First-principles data

At the r2SCAN+rVV10 level, orthorhombic K₂AgTaTe₄ (Fddd, no. 70) shows a bulk modulus of 19 GPa.

At the r2SCAN+rVV10 level, Bi3InTe4 (R-3m) shows a bulk modulus of 34 GPa.

At the r²SCAN level, tetragonal GeTe₂ (I4̄2d, no. 122) shows a bulk modulus of 15 GPa.

According to r²SCAN, hexagonal Th₇Rh₃ (P6₃mc, no. 186) has a bulk modulus of 78 GPa.

According to r2SCAN+rVV10, hexagonal Hf₅Sn₄ (P6₃/mcm, no. 193) has a bulk modulus of 122 GPa.

At the r²SCAN level, La2MnPd9 (P4/mmm) shows a bulk modulus of 128 GPa.

At the r²SCAN level, tetragonal HfNiAu (I4mm, no. 107) shows a bulk modulus of 174 GPa.

At the r²SCAN level, monoclinic Gd₅Ru₂O₁₂ (C2/m, no. 12) shows a bulk modulus of 162 GPa.

At the r2SCAN+rVV10 level, tetragonal AgInSiS₄ (I4̄, no. 82) shows a bulk modulus of 39 GPa.

At the r²SCAN level, Pd2Cu5Ga (Pbam) shows a bulk modulus of 166 GPa.

At the r²SCAN level, tetragonal K₄TeO₅ (I4, no. 79) shows a bulk modulus of 29 GPa.

At the r²SCAN level, rhombohedral Sc₆TeO₁₂ (R3̄, no. 148) shows a bulk modulus of 178 GPa.

According to r2SCAN+rVV10, orthorhombic ZrTi₂Bi (Cmcm, no. 63) has a bulk modulus of 110 GPa.

According to r2SCAN+U, tetragonal FeCr₂O₄ (I4₁/amd, no. 141) has a bulk modulus of 193 GPa. As measured, FeCr2O4 (phase not stated) has a bulk modulus of 203.3 GPa (293 K, cubic, from single-crystal elastic constants).

At the r²SCAN level, orthorhombic La₂SiP (Cmcm, no. 63) shows a bulk modulus of 71 GPa.

According to r²SCAN, monoclinic Y₅HfN₄ (C2/m, no. 12) has a bulk modulus of 116 GPa.